Computed values

We ran HSE06 on Cu2VO5 (Pnnm) and found that its formation energy per atom is -1.31 eV/atom.

When CaAl12Si4O27 (P-3) is calculated with diffusion Monte Carlo on cohesion (with LDA's fixed nodes), the E_coh (DMC) is 6.43 eV/atom.

We ran r2SCAN on rock-salt BaTe (Fm-3m) and found that its ΔE (zinc blende − this structure) is 330 meV atom⁻¹.

We ran r2SCAN on Fe6CoSi (R-3m) and found that its shear modulus is 91 GPa and its Young's modulus E is 235 GPa.